Computed values

Within MACE-MPA-0 (machine-learned potential), CoZnK2H6 (space group #164) is found to have a bulk modulus B_0 of 28 GPa.
WTa6 (space group #148) was studied in EAM (force field), where its bulk modulus B_0 equals 207 GPa.
Co4Sc5Si (space group #123) was studied in r2SCAN meta-GGA, where its bulk modulus B_0 equals 98 GPa.
SnC2Si13 (space group #111) was studied in GFN1-xTB (tight binding), where its bulk modulus B_0 equals 103 GPa.
Within GGA-PBEsol, Zn2SrO3 (space group #71) is found to have a bulk modulus B_0 of 130 GPa.
V2Mn3Au (space group P63/mmc) (on the lattice of Nb2Mn3Au) was studied in MACE-MPA-0 (machine-learned potential), where its bulk modulus B_0 equals 64 GPa.
Within GGA-PBEsol, Hg3Zn2Te5 (space group #119) (using the Cd2Hg3Te5 cell parameters) is found to have a bulk modulus B_0 of 29 GPa.
Cu3Pt2Mo3 (space group #155) was studied in MACE-MPA-0 (machine-learned potential), where its bulk modulus B_0 equals 240 GPa.
Within GFN1-xTB (tight binding), TlPd8 (space group #139) is found to have a bulk modulus B_0 of 122 GPa.
OsZr2Si2 (space group #12) (using the Zr2FeSi2 cell parameters) was studied in GGA-PBEsol, where its bulk modulus B_0 equals 234 GPa.
Tl3Co2Mn (space group #123) was studied in GGA-PBEsol, where its bulk modulus B_0 equals 93 GPa.
Within SevenNet-l3i5 (machine-learned potential), ZnBa3As2O (space group #123) is found to have a bulk modulus B_0 of 25 GPa.